Simulation summary

compound & system & method & length of the new O-H bond in the product [Å] \\
\hline
α-quartz SiO2(0001) slab terminated with 9.7 fluorine atoms per nm² & etch step (*O)SiF3 + HF(g) + H2O(g) → *OH + H2O(g) + SiF4(g) (HF breaking the last Si-O back bond, with H2O as the proton's relay; once the site has reacted with 1 HF), periodic slab with a lateral area of 1.44 nm² & r2SCAN+rVV10 & 0.97 \\